Calculated properties

Formula, Symmetry, System, Functional, Remark, Result
ZnO, -, "Sn_{Zn}-Al_{Zn} complex, charge +1, Cs symmetry, local vibrational mode: the 2nd highest of 7", HSE06 at r2SCAN's lattice, "its lab check passed, but had no case like this; the structure may be metastable in r2SCAN", mode frequency (harmonic) 720 cm⁻¹
pristine Mo(110) slab, -, "band of the symmetric N-C stretch of CH3 bonded to N (one mode per cell) at the reacting site after the step SiMe3(NMe2) → SiMe3* + NMe2*, cell covering 1.1 square nanometres", rev-vdW-DF2, such values missed their lab check in r2SCAN+rVV10; the product may have lower forms, harmonic normal-mode frequency 894 cm⁻¹
InGaZnO4, P2/m, "Al on Ga's site next to interstitial O, Ga and Zn ordered in rows, charge -2, C1 symmetry, local vibrational mode: the 3rd highest of 3 found about its light atoms", PBEsol at r2SCAN's lattice, "its lab check passed, but had no case like this; the structure may be metastable in r2SCAN; may lie within the host's longitudinal optical band", mode frequency (harmonic) 679 cm⁻¹
β-Si3N4(0001) with 6.0 NH2 and 6.0 NH per nm², -, "band of the twist of NH2 bonded to two Si (mixed with the Mo-N stretch of N bonded to Mo and Si; one mode per cell) at the reacting site after the step N-MoF5* + NH3 → N-MoF4(NH2)* + HF (earlier: MoF6 binds at N-H and loses F as HF; one surface proton had also moved), 1.5 nm² cell", DFT-PBEsol, such values missed their lab check in r2SCAN+rVV10; the product may have lower forms, harmonic normal-mode frequency 1115 cm⁻¹
"hydroxylated monoclinic ZrO2(-111), with 4.5 bridging OH per nm²", -, "band of the bend of OH bonded to Hf and Zr (mixed with the bend of OH bonded to Hf and two Zr; the highest in wavenumber of 3 such; one mode per cell) at the reacting site after the step O-HfCl3* + H2O → O-HfCl2(OH)* + HCl (earlier: HfCl4 binds at O-H and loses Cl as HCl), 1.3 nm² cell", DFT-PBEsol, such values missed their lab check in r2SCAN+rVV10; the product may have lower forms, harmonic normal-mode frequency 844 cm⁻¹
pristine Cu(111) slab, -, "band of the bend of CH bonded to two C (mixed with the bend of CH bonded to two C and Ru; bend of CH bonded to two C and Cu; one mode per cell) at the reacting site after the step RuCp2 → Ru(C5H5)* + C5H5*, cell covering 0.9 square nanometres", rev-vdW-DF2, such values missed their lab check in r2SCAN+rVV10; the product may have lower forms, harmonic normal-mode frequency 838 cm⁻¹
pristine Ir(111) slab, -, "band of the bend of SiH bonded to three Ir (the lower in wavenumber of 2 such; one mode per cell) at the reacting site after the step SiH3* → SiH2* + H* (earlier: SiH4 dissociates at its bond to H), cell covering 1.0 square nanometres", r2SCAN+rVV10, "such values missed their lab check in r2SCAN+rVV10; one H had left the Si atom beforehand, which the equation doesn't show; the product may have lower forms", harmonic normal-mode frequency 551 cm⁻¹; harmonic band position after H → D exchange 402 cm⁻¹
OH-terminated α-cristobalite SiO₂(101) with 4.9 single Si-OH groups per nm², -, "band of the O-H stretch of hydrogen-bonded OH bonded to Si (the higher in wavenumber of 2 such; one mode per cell) at the reacting site before the step Ge-O-H* + HfCl4 → Ge-O-HfCl3* + HCl (earlier: GeCl4 binds at O-H and loses Cl as HCl, then H2O replaces the grafted group's Cl with OH, releasing HCl (three times)), cell covering 1.6 square nanometres", r2SCAN+rVV10, such values missed their lab check in r2SCAN+rVV10, harmonic normal-mode frequency 3620 cm⁻¹; harmonic band position after H → D exchange 2637 cm⁻¹
"OH/H-terminated AlN(10-10) (one OH on each surface Al, one H on each surface N)", -, "band of the antisymmetric C-H stretch of CH3 bonded to N (the higher in wavenumber of 2 such; 5 modes per cell) at the reacting site after the step O-H* + Hf(NMe2)4 → O-Hf(NMe2)3* + HNMe2, cell covering 0.9 square nanometres", r2SCAN+rVV10, noisy force constants; the product may have lower forms, intensity-weighted average harmonic wavenumber 3052 cm⁻¹; anharmonic frequency (Morse estimate) 2919 cm⁻¹; harmonic band position after H → D exchange 2256 cm⁻¹
hydroxylated h-La₂O₃(0001) (10.0 OH nm⁻²), -, "band of the O-H stretch of weakly hydrogen-bonded OH bonded to three La (one mode per cell) at the reacting site after the step O-H* + SiMe3(NMe2) → O-SiMe3* + HNMe2, cell covering 1.2 square nanometres", r2SCAN+rVV10, such values missed their lab check in r2SCAN+rVV10; one of several forms of this termination; the product may have lower forms, harmonic normal-mode frequency 3785 cm⁻¹; harmonic band position after H → D exchange 2754 cm⁻¹
"Ru(0001), with a quarter layer of O in hcp hollows (2×2)", -, "band of the rock of CH3 bonded to three Ru (the higher in wavenumber of 2 such; one mode per cell) at the reacting site after the step AlMe3 → AlMe2* + Me*, 1.0 nm² cell", rev-vdW-DF2, such values missed their lab check in r2SCAN+rVV10; the product may have lower forms, harmonic normal-mode frequency 651 cm⁻¹
cubic Y₂O₃, "Ia-3, #206", "Si_{Y}-Hf_{Y} complex, charge 0, C1 symmetry, local vibrational mode: the highest of 3", HSE06 at r2SCAN's lattice, "its lab check passed, but had no case like this", mode frequency (harmonic) 762 cm⁻¹